Gd₂PtAl₆Si₄ (#166) was studied in PBE, where its largest atomic moment equals 6.93 μB, its magnetisation equals 0.00 T, its size of the spin polarisation at Fermi level equals 0.0 % and its lead of parallel spins over the best other order equals -1 meV per magnetic atom.

Ti₄TaNb₂Hg (#139) was studied in r2SCAN, where its largest atomic moment equals 0.26 μB, its magnetisation equals 0.19 T, its size of the spin polarisation at Fermi level equals 4 % and its lead of parallel spins over the best other order equals 4 meV per magnetic atom.

Within r2SCAN, ThCr2Si2-type BaCo₂As₂ is found to have a largest atomic moment of 1.12 μB, a magnetisation of 0.00 T, a size of the spin polarisation at Fermi level of 0.0 % and a lead of parallel spins over the best other order of -8 meV per magnetic atom.

RbMnF₄ (#123) was studied in PBE, where its largest atomic moment equals 3.23 μB, its magnetisation equals 0.46 T, its size of the spin polarisation at Fermi level equals 100 % and its lead of parallel spins over the best other order equals 1 meV per magnetic atom. Experiment gives RbMnF4 (P21/c) an ordered moment of 2.47 μB (for Mn, low temperature, neutron diffraction).

Within r2SCAN+rVV10, CaFeO₂Br (#12) is found to have a largest atomic moment of 3.68 μB, a magnetisation of 0.00 T and a lead of parallel spins over the best other order of -168 meV per magnetic atom.

Within r2SCAN+rVV10, Rb₂CrF₆ (#12) (remark: the magnetic order is undecided) is found to have a largest atomic moment of 1.60 μB, a magnetisation of 0.17 T and a lead of parallel spins over the best other order of 0.0 meV per magnetic atom.

NaPdZr₂F₁₁ (#12) was studied in r2SCAN, where its largest atomic moment equals 1.47 μB, its magnetisation equals 0.00 T and its lead of parallel spins over the best other order equals -4 meV per magnetic atom.

Within r2SCAN, MnNb4N5 (Cmcm) is found to have a largest atomic moment of 3.37 μB, a magnetisation of 0.00 T, a size of the spin polarisation at Fermi level of 0.0 % and a lead of parallel spins over the best other order of -36 meV per magnetic atom.